Crystal & Space group & Case & Functional & Result \\
\hline
Ta5Nb3C2N2 & #156 & vanadium incorporated on the niobium sublattice (site 1 of 3), 1 in 12 & SevenNet-0 (machine-learned potential) & ΔE_sub 0.43 eV \\
FePtCu2(110) & #99 & 7.6 Å film & LDA & total magnetic moment per atom 0.78 Bohr magnetons per atom \\